Relaxed structures from a DFT study of Ir on Si's site at the perfect 60° dislocation in Si (Fd-3m)

They can include metastable forms and reference structures, such as a clean host or a free molecule. Learned potentials proposed many of the starting structures, and made any amorphous part.

The defect in the dipole's cell (IrSi575, charge -1), relaxed in r2SCAN:
576
Lattice="18.2425 -18.9558 -1.0481 21.6862 18.9558 0.6063 0 0 15.3992" pbc="T T T"
Si 23.823 -0.415 -0.157
Si 17.63 -2.763 -0.059
Si 25.958 0.421 -0.145
Si 19.813 -16.2 0.001
Si 15.447 -15.435 0.048
Si 22.1 -15.402 0.017
Si 15.48 -3.599 0.006
Si 22.106 -3.567 -0.028
Si 24.313 -2.748 -0.004
Si 15.622 -13.085 0.122
Si 22.269 -13.034 0.067
Si 17.831 -12.255 0.081
Si 24.544 -12.27 0.11
Si 17.883 -9.895 0.101
Si 24.592 -9.875 0.109
Si 20.095 -9.09 0.079
Si 13.497 -6.837 0.14
Si 20.046 -6.727 0.051
Si 26.843 -6.646 0.128
Si 15.639 -5.953 0.084
Si 22.257 -5.931 0.052
Si 11.298 -3.181 0.139
Si 13.532 -9.157 0.167
Si 26.849 -9.073 0.17
Si 29.095 -5.749 0.194
Si 29.094 -3.293 0.152
Si 11.332 -9.892 0.332
Si 10.893 -0.933 0.329
Si 31.536 -2.624 0.357
Si 9.126 -6.149 0.472
Si 38.787 -0.425 0.506
Si 32.229 -0.315 0.458
Si 34.498 0.399 0.52
Si 6.911 -6.794 0.591
Si 9.143 -3.863 0.58
Si 4.989 -2.747 0.749
Si 34.904 2.741 0.698
Si 30.763 3.814 0.882
Si 33.008 6.756 0.869
Si 5.432 -0.411 0.964
Si 7.708 0.309 1.035
Si 1.139 0.412 0.966
Si 30.794 6.104 0.983
Si 8.399 2.619 1.132
Si 28.598 9.854 1.121
Si 29.059 0.85 1.333
Si 10.844 3.289 1.343
Si 10.842 5.743 1.297
Si 26.472 6.743 1.267
Si 13.087 9.061 1.318
Si 26.414 9.079 1.268
Si 24.303 13.064 1.337
Si 28.619 3.104 1.375
Si 17.682 5.91 1.433
Si 24.308 5.922 1.387
Si 13.096 6.634 1.362
Si 19.895 6.706 1.428
Si 19.84 9.07 1.398
Si 15.344 9.862 1.375
Si 22.052 9.873 1.369
Si 22.097 12.233 1.389
Si 15.389 12.258 1.373
Si 17.663 13.021 1.411
Si 24.456 15.416 1.411
Si 15.629 2.725 1.497
Si 22.323 2.743 1.545
Si 17.839 3.545 1.516
Si 24.476 3.574 1.48
Si 17.827 15.39 1.459
Si 20.114 16.187 1.47
Si 13.979 -0.458 1.675
Si 20.537 -0.415 1.738
Si 16.118 0.387 1.666
Si 27.156 -0.316 1.828
Si 22.712 0.399 1.751
Si 18.742 -15.401 1.936
Si 18.758 -3.57 1.883
Si 14.378 -2.809 1.925
Si 20.941 -2.764 1.875
Si 16.501 -16.236 1.952
Si 18.921 -13.041 1.995
Si 21.161 -12.241 1.993
Si 21.215 -9.873 2.004
Si 16.791 -9.1 2.032
Si 23.453 -9.085 2.024
Si 16.736 -6.746 2.01
Si 23.416 -6.706 1.99
Si 18.92 -5.931 1.968
Si 25.65 -5.891 2.031
Si 12.365 -3.908 2.043
Si 25.538 -3.509 1.955
Si 27.777 -2.622 2.023
Si 14.57 -12.264 2.059
Si 14.607 -9.927 2.088
Si 27.974 -9.921 2.114
Si 30.228 -6.617 2.141
Si 12.434 -6.191 2.117
Si 32.519 -5.879 2.248
Si 10.233 -9.166 2.294
Si 32.638 -3.491 2.284
Si 34.986 -2.759 2.347
Si 31.21 0.689 2.319
Si 10.228 -6.866 2.358
Si 35.501 -0.428 2.437
Si 5.865 -5.967 2.538
Si 8.125 -2.954 2.54
Si 37.768 0.38 2.452
Si 5.937 -3.64 2.639
Si 31.75 2.937 2.746
Si 33.951 3.613 2.662
Si 10.847 -0.897 2.774
Si 34.052 5.942 2.763
Si 2.184 -0.397 2.892
Si 4.473 0.406 2.931
Si 8.567 -0.671 2.954
Si 4.946 2.743 2.99
Si 29.712 6.822 2.956
Si 29.695 9.125 3.022
Si 7.295 3.465 3.058
Si 7.418 5.856 3.092
Si 27.545 6.043 3.221
Si 9.708 6.599 3.199
Si 11.963 9.904 3.225
Si 25.321 9.908 3.188
Si 25.349 12.241 3.237
Si 12.154 2.624 3.324
Si 14.289 5.877 3.308
Si 16.525 6.69 3.346
Si 23.2 6.722 3.309
Si 16.484 9.071 3.309
Si 23.142 9.076 3.285
Si 18.723 9.858 3.322
Si 18.772 12.227 3.332
Si 21.013 13.027 3.325
Si 25.554 2.794 3.437
Si 14.403 3.494 3.387
Si 21.182 3.554 3.447
Si 27.637 3.724 3.374
Si 21.015 5.913 3.359
Si 21.186 15.389 3.384
Si 23.43 16.221 3.362
Si 12.692 0.305 3.503
Si 18.999 2.747 3.465
Si 17.223 -0.424 3.636
Si 19.386 0.399 3.633
Si 23.906 -0.395 3.709
Si 26.064 0.481 3.732
Si 22.108 -3.557 3.823
Si 17.637 -2.768 3.798
Si 24.322 -2.742 3.85
Si 19.808 -16.198 3.853
Si 15.463 -15.434 3.894
Si 22.094 -15.396 3.866
Si 22.266 -13.03 3.917
Si 17.836 -12.254 3.93
Si 20.098 -9.087 3.928
Si 20.048 -6.722 3.898
Si 15.64 -5.957 3.94
Si 22.261 -5.925 3.901
Si 15.49 -3.602 3.851
Si 11.222 -2.998 3.853
Si 15.626 -13.079 3.964
Si 24.541 -12.268 3.958
Si 17.886 -9.893 3.95
Si 24.59 -9.876 3.958
Si 13.541 -9.184 4.047
Si 26.847 -9.077 4.02
Si 13.511 -6.873 4.044
Si 26.838 -6.652 3.978
Si 29.091 -5.764 4.041
Si 29.08 -3.316 3.997
Si 11.335 -9.907 4.187
Si 31.51 -2.645 4.198
Si 32.091 -0.316 4.242
Si 9.136 -6.096 4.311
Si 34.421 0.404 4.337
Si 6.922 -6.755 4.434
Si 9.137 -3.798 4.405
Si 38.802 -0.431 4.365
Si 5.013 -2.747 4.612
Si 34.924 2.733 4.552
Si 33.012 6.741 4.724
Si 1.129 0.415 4.814
Si 30.802 3.782 4.75
Si 30.798 6.081 4.843
Si 5.531 -0.422 4.852
Si 7.877 0.289 4.971
Si 8.431 2.625 4.991
Si 28.599 9.893 4.968
Si 26.421 6.868 5.102
Si 26.391 9.175 5.108
Si 10.859 3.298 5.201
Si 10.848 5.748 5.152
Si 24.297 5.943 5.236
Si 13.1 6.636 5.213
Si 13.09 9.062 5.169
Si 19.84 9.07 5.248
Si 15.347 9.86 5.227
Si 22.053 9.875 5.219
Si 22.098 12.236 5.24
Si 15.393 12.252 5.227
Si 24.309 13.059 5.187
Si 15.62 2.726 5.348
Si 28.721 2.974 5.297
Si 24.443 3.588 5.343
Si 17.679 5.908 5.285
Si 19.893 6.704 5.281
Si 17.667 13.015 5.262
Si 17.833 15.382 5.312
Si 24.471 15.414 5.268
Si 20.116 16.183 5.321
Si 22.299 2.755 5.393
Si 17.838 3.54 5.373
Si 13.847 -0.501 5.5
Si 16.014 0.377 5.505
Si 20.547 -0.414 5.573
Si 22.706 0.411 5.574
Si 18.763 -3.571 5.738
Si 20.945 -2.761 5.727
Si 27.24 -0.32 5.709
Si 16.496 -16.234 5.81
Si 18.741 -15.404 5.792
Si 18.919 -13.043 5.848
Si 21.16 -12.242 5.846
Si 23.415 -6.706 5.841
Si 18.93 -5.93 5.82
Si 12.294 -3.736 5.807
Si 25.54 -3.507 5.808
Si 14.381 -2.81 5.764
Si 14.591 -12.276 5.915
Si 14.628 -9.95 5.948
Si 21.213 -9.874 5.856
Si 16.799 -9.096 5.883
Si 23.453 -9.086 5.875
Si 16.746 -6.741 5.861
Si 12.388 -6.061 5.933
Si 25.65 -5.891 5.883
Si 27.787 -2.638 5.874
Si 27.974 -9.917 5.965
Si 30.229 -6.614 5.993
Si 10.239 -9.142 6.134
Si 32.519 -5.873 6.096
Si 32.639 -3.483 6.132
Si 10.222 -6.84 6.197
Si 34.986 -2.758 6.192
Si 31.371 0.655 6.236
Si 35.466 -0.421 6.26
Si 37.75 0.382 6.289
Si 5.881 -5.951 6.394
Si 8.187 -2.948 6.414
Si 29.09 0.888 6.405
Si 5.982 -3.623 6.503
Si 34.002 3.623 6.523
Si 31.817 2.942 6.613
Si 34.071 5.95 6.619
Si 2.165 -0.399 6.725
Si 4.434 0.415 6.743
Si 4.944 2.747 6.832
Si 29.709 6.854 6.793
Si 8.77 -0.724 6.912
Si 7.295 3.478 6.898
Si 7.416 5.865 6.938
Si 29.7 9.154 6.86
Si 27.501 6.186 7.021
Si 9.707 6.604 7.048
Si 27.572 3.905 7.07
Si 23.143 9.086 7.139
Si 11.964 9.906 7.075
Si 25.32 9.93 7.062
Si 25.358 12.261 7.099
Si 12.156 2.594 7.182
Si 14.398 3.484 7.242
Si 14.287 5.87 7.161
Si 21.019 5.916 7.213
Si 16.523 6.686 7.198
Si 23.202 6.732 7.166
Si 16.483 9.066 7.161
Si 18.722 9.855 7.174
Si 18.771 12.224 7.185
Si 21.011 13.023 7.177
Si 21.18 15.384 7.235
Si 23.419 16.217 7.207
Si 19.01 2.75 7.323
Si 25.566 2.804 7.265
Si 21.197 3.557 7.316
Si 12.756 0.28 7.428
Si 17.226 -0.416 7.455
Si 23.829 -0.394 7.537
Si 19.403 0.402 7.47
Si 25.967 0.454 7.539
Si 17.631 -2.759 7.643
Si 19.814 -16.203 7.706
Si 22.101 -15.403 7.719
Si 15.481 -3.595 7.707
Si 22.111 -3.556 7.674
Si 24.319 -2.733 7.698
Si 15.464 -15.435 7.763
Si 15.629 -13.083 7.827
Si 22.269 -13.034 7.769
Si 17.835 -12.252 7.783
Si 24.545 -12.271 7.811
Si 17.886 -9.892 7.803
Si 24.593 -9.875 7.81
Si 20.098 -9.086 7.781
Si 13.501 -6.83 7.839
Si 20.049 -6.721 7.752
Si 26.843 -6.646 7.829
Si 15.643 -5.948 7.784
Si 22.261 -5.923 7.753
Si 11.3 -3.175 7.839
Si 13.54 -9.148 7.866
Si 26.849 -9.073 7.871
Si 29.096 -5.754 7.894
Si 29.095 -3.299 7.853
Si 11.341 -9.877 8.029
Si 10.893 -0.927 8.029
Si 31.536 -2.629 8.055
Si 9.129 -6.138 8.173
Si 38.789 -0.426 8.216
Si 32.213 -0.316 8.165
Si 34.491 0.397 8.22
Si 6.912 -6.774 8.289
Si 9.145 -3.854 8.28
Si 4.989 -2.747 8.449
Si 34.927 2.734 8.429
Si 30.803 3.848 8.562
Si 33.022 6.774 8.564
Si 5.433 -0.412 8.664
Si 7.708 0.309 8.735
Si 1.141 0.408 8.671
Si 30.809 6.136 8.679
Si 29.039 0.959 8.848
Si 8.398 2.619 8.831
Si 28.596 9.88 8.82
Si 28.629 3.216 8.965
Si 10.843 3.289 9.042
Si 10.842 5.743 8.998
Si 26.429 6.854 8.984
Si 13.089 9.06 9.019
Si 26.392 9.161 8.976
Si 24.304 13.063 9.044
Si 17.683 5.912 9.136
Si 24.304 5.941 9.088
Si 13.097 6.634 9.062
Si 19.896 6.708 9.133
Si 19.84 9.071 9.1
Si 15.346 9.861 9.077
Si 22.052 9.875 9.073
Si 22.097 12.234 9.091
Si 15.39 12.256 9.077
Si 17.666 13.019 9.113
Si 24.457 15.415 9.114
Si 15.63 2.727 9.2
Si 17.839 3.546 9.222
Si 24.507 3.593 9.21
Si 17.828 15.389 9.165
Si 20.116 16.186 9.173
Si 22.349 2.759 9.257
Si 13.979 -0.455 9.377
Si 20.558 -0.404 9.441
Si 16.118 0.39 9.37
Si 27.201 -0.266 9.487
Si 22.738 0.416 9.46
Si 18.745 -15.401 9.642
Si 18.763 -3.564 9.584
Si 14.38 -2.805 9.626
Si 20.949 -2.754 9.578
Si 16.505 -16.237 9.667
Si 18.923 -13.04 9.698
Si 21.163 -12.237 9.694
Si 21.218 -9.869 9.705
Si 16.791 -9.097 9.733
Si 23.457 -9.077 9.724
Si 16.739 -6.743 9.71
Si 23.424 -6.695 9.69
Si 18.923 -5.925 9.669
Si 25.658 -5.874 9.73
Si 12.368 -3.901 9.744
Si 25.553 -3.485 9.654
Si 27.792 -2.589 9.714
Si 14.567 -12.263 9.759
Si 14.606 -9.926 9.789
Si 27.974 -9.92 9.815
Si 30.228 -6.617 9.844
Si 12.44 -6.182 9.817
Si 32.518 -5.875 9.949
Si 10.243 -9.148 9.992
Si 32.633 -3.486 9.991
Si 34.981 -2.757 10.049
Si 31.154 0.742 9.975
Si 10.236 -6.852 10.059
Si 35.478 -0.423 10.149
Si 5.865 -5.965 10.243
Si 8.125 -2.952 10.242
Si 37.754 0.381 10.157
Si 5.938 -3.638 10.342
Si 33.921 3.616 10.366
Si 10.846 -0.896 10.475
Si 31.702 2.973 10.47
Si 34.047 5.942 10.461
Si 2.187 -0.4 10.596
Si 4.475 0.404 10.633
Si 29.721 6.871 10.644
Si 8.567 -0.67 10.656
Si 4.948 2.742 10.691
Si 29.705 9.162 10.715
Si 7.296 3.464 10.758
Si 7.418 5.856 10.793
Si 27.551 6.114 10.87
Si 9.708 6.599 10.899
Si 11.963 9.904 10.925
Si 25.318 9.921 10.921
Si 12.152 2.624 11.024
Si 27.794 3.832 11.02
Si 14.289 5.877 11.009
Si 16.525 6.69 11.048
Si 23.204 6.723 11.02
Si 16.484 9.07 11.011
Si 23.142 9.077 10.991
Si 18.724 9.857 11.025
Si 18.774 12.226 11.035
Si 25.348 12.25 10.954
Si 21.015 13.026 11.028
Si 25.693 2.861 11.147
Si 14.401 3.494 11.088
Si 21.019 5.914 11.063
Si 21.188 15.387 11.087
Si 23.432 16.217 11.068
Si 12.691 0.305 11.204
Si 19.009 2.748 11.167
Si 21.195 3.556 11.155
Si 17.229 -0.424 11.336
Si 19.394 0.4 11.334
Si 23.977 -0.356 11.407
Si 26.153 0.543 11.432
Si 22.126 -3.539 11.522
Si 17.636 -2.769 11.499
Si 19.813 -16.198 11.555
Si 15.441 -15.433 11.596
Si 22.097 -15.395 11.567
Si 22.268 -13.029 11.617
Si 17.832 -12.252 11.63
Si 20.1 -9.081 11.628
Si 20.055 -6.714 11.597
Si 15.635 -5.963 11.64
Si 22.27 -5.911 11.601
Si 15.489 -3.605 11.551
Si 11.222 -2.998 11.554
Si 24.344 -2.715 11.551
Si 15.619 -13.079 11.665
Si 24.542 -12.266 11.658
Si 17.886 -9.89 11.65
Si 24.592 -9.873 11.657
Si 13.526 -9.197 11.746
Si 26.848 -9.073 11.719
Si 13.506 -6.883 11.744
Si 26.84 -6.647 11.677
Si 29.089 -5.755 11.739
Si 29.081 -3.305 11.694
Si 11.318 -9.931 11.882
Si 31.496 -2.624 11.895
Si 32.006 -0.276 11.935
Si 9.136 -6.097 12.013
Si 34.365 0.418 12.034
Si 6.923 -6.758 12.137
Si 9.136 -3.799 12.107
Si 38.797 -0.431 12.064
Si 5.014 -2.749 12.316
Si 34.891 2.743 12.258
Si 30.543 3.735 12.424
Si 32.979 6.709 12.416
Si 1.127 0.417 12.513
Si 30.759 6.038 12.52
Si 5.534 -0.424 12.555
Si 7.878 0.288 12.673
Si 8.432 2.624 12.692
Si 28.603 9.89 12.672
Si 26.457 6.823 12.818
Si 26.407 9.139 12.822
Ir 28.582 2.702 12.895
Si 10.858 3.297 12.901
Si 10.848 5.748 12.852
Si 24.317 5.935 12.938
Si 13.099 6.637 12.913
Si 13.089 9.062 12.869
Si 15.345 9.861 12.927
Si 22.054 9.873 12.923
Si 22.099 12.234 12.943
Si 15.391 12.254 12.927
Si 24.311 13.057 12.903
Si 15.619 2.724 13.046
Si 24.498 3.582 13.039
Si 17.68 5.906 12.986
Si 19.895 6.703 12.984
Si 19.841 9.068 12.951
Si 17.665 13.016 12.962
Si 17.829 15.383 13.012
Si 24.473 15.413 12.976
Si 20.113 16.183 13.02
Si 22.342 2.757 13.086
Si 17.837 3.538 13.069
Si 13.847 -0.504 13.198
Si 16.014 0.375 13.202
Si 20.568 -0.41 13.267
Si 22.735 0.412 13.267
Si 18.767 -3.57 13.435
Si 20.95 -2.759 13.425
Si 27.287 -0.278 13.442
Si 16.49 -16.233 13.502
Si 18.736 -15.403 13.488
Si 18.918 -13.042 13.546
Si 21.159 -12.241 13.544
Si 23.42 -6.702 13.539
Si 18.93 -5.929 13.518
Si 12.292 -3.743 13.507
Si 25.554 -3.496 13.507
Si 14.378 -2.814 13.463
Si 14.578 -12.276 13.612
Si 14.622 -9.951 13.647
Si 21.215 -9.872 13.554
Si 16.795 -9.097 13.582
Si 23.454 -9.083 13.573
Si 16.746 -6.742 13.559
Si 12.383 -6.069 13.633
Si 25.654 -5.882 13.581
Si 27.798 -2.613 13.572
Si 27.974 -9.915 13.663
Si 30.227 -6.608 13.692
Si 10.232 -9.16 13.833
Si 32.516 -5.864 13.792
Si 32.631 -3.471 13.826
Si 10.218 -6.855 13.896
Si 34.979 -2.751 13.888
Si 35.447 -0.413 13.945
Si 37.738 0.384 13.981
Si 31.331 0.681 13.964
Si 5.882 -5.959 14.099
Si 8.186 -2.951 14.116
Si 5.982 -3.629 14.206
Si 33.926 3.634 14.209
Si 29.075 0.914 14.345
Si 31.706 2.976 14.269
Si 34.056 5.951 14.315
Si 2.165 -0.395 14.423
Si 4.435 0.416 14.442
Si 4.947 2.748 14.532
Si 29.707 6.824 14.484
Si 8.769 -0.727 14.613
Si 7.296 3.479 14.598
Si 7.417 5.866 14.637
Si 29.695 9.126 14.56
Si 27.702 3.686 14.738
Si 27.551 6.01 14.695
Si 9.708 6.606 14.747
Si 23.149 9.077 14.839
Si 11.963 9.91 14.774
Si 25.335 9.899 14.771
Si 25.366 12.238 14.806
Si 12.155 2.592 14.881
Si 14.397 3.483 14.94
Si 14.286 5.868 14.86
Si 21.026 5.911 14.912
Si 16.521 6.685 14.896
Si 23.212 6.723 14.863
Si 16.481 9.066 14.86
Si 18.72 9.855 14.874
Si 18.77 12.223 14.884
Si 21.009 13.024 14.876
Si 21.18 15.384 14.933
Si 23.417 16.222 14.907
Si 19.012 2.747 15.013
Si 25.596 2.771 14.973
Si 21.201 3.551 14.998
Si 17.227 -0.419 15.149
Si 12.755 0.277 15.126
Si 19.404 0.398 15.16
